First-principles data

Compound & Space group & System & Functional & Result \\
\hline
orthorhombic Ta$_{2}$W$_{3}$Mo$_{3}$ & Pmm2, No. 25 & - & hybrid DFT (HSE06) & density of states within about 0.4 eV of the Fermi level 0.370 states/eV per atom \\
(010)-oriented orthorhombic TlGaO$_{2}$ surface & Ima2, No. 46 & 8.0 Å thick & DFT (r2SCAN) & surface energy 0.86 J/m² \\
rhombohedral ScHf$_{2}$Rh$_{4}$Zn & R$\bar{3}$m, No. 166 & substitutional Cd on the Zn site, sublattice concentration 1/4 & r2SCAN+D3(BJ)-ATM & density of states within about 0.4 eV of the Fermi level 0.520 states/eV per atom \\
(10$\bar{1}$0)-oriented rhombohedral Ti$_{2}$Ni$_{3}$Cu$_{3}$ surface & R32, No. 155 & 3.9 Å thick & hybrid DFT (HSE06) & calculated band gap 0.00 eV \\
triclinic Ba$_{5}$Sr$_{4}$Ca$_{4}$ & P$\bar{1}$, No. 2 & substitutional La on the Sr site, sublattice concentration 1/8 & BEEF-vdW & substitution energy 0.51 eV \\
Ruddlesden-Popper Ba$_{2}$ZrO$_{4}$ & I4/mmm, No. 139 & substitutional Gd on the Zr site, sublattice concentration 1/5 & DFT (PBEsol) & net spin moment of the cell 6 μB; largest spin moment on one atom 6.499 μB \\
2H-NbSe2 & P63/mmc & - & MVS & density of states within about 0.4 eV of the Fermi level 0.696 states/eV per atom \\
(100)-oriented orthorhombic WPt$_{5}$ surface & Cmmm, No. 65 & 5.8 Å thick & HISS & density of states within about 0.2 eV of the Fermi level 0.535 states/eV per atom \\
(10$\bar{1}$0)-oriented trigonal La$_{2}$Pd$_{6}$Al surface & P$\bar{3}$m1, No. 164 & 5.0 Å thick & HSE12s & calculated band gap 0.00 eV \\
RbScF2Cl2 & P4/mmm & - & PET-MAD-S 1.6 (machine-learned potential) & elastic constant C44 13.74 GPa; Poisson's ratio (Hill average) 0.277; longitudinal speed of sound in a polycrystal 5.135 km/s; transverse speed of sound in a polycrystal 2.852 km/s; elastic Debye temperature 331.4 K \\
orthorhombic iridium monoboride & Pnma, No. 62 & - & hybrid DFT (HSE06) & density of states within about 0.2 eV of the Fermi level 0.070 states/eV per atom \\
tetragonal Al$_{5}$PSb$_{4}$ & I$\bar{4}$, No. 82 & neutral Sb-on-Al antisite (next to 4 Sb), cell size N$_{atoms}$ = 40 & hybrid DFT (HSE06) & calculated widest gap near the Fermi level 0.975 eV; calculated gap between filled and empty levels 0.624 eV \\
rhombohedral barium hafnium sulfide & R$\bar{3}$c, No. 167 & - & PET-MAD-S 1.6 (machine-learned potential) & volume 24.6 Å³ per atom \\
Ge2Bi2Se5 & - & sheet & DFT (r2SCAN) & lattice constant a 4.076 Å; height between the outermost atoms 13.52 Å \\
tetragonal pentaniobium trisilicide & I4/mcm, No. 140 & substitutional Au on the Nb site (11-fold site), with 5% gold & hybrid DFT (HSE06) & density of states within about 0.4 eV of the Fermi level 0.317 states/eV per atom \\
(11$\bar{2}$0)-oriented rhombohedral PtAg$_{2}$Cu$_{4}$ surface & R3m, No. 160 & 6.8 Å thick & MACE-MPA-0 (machine-learned potential) & surface energy 1.21 J/m² \\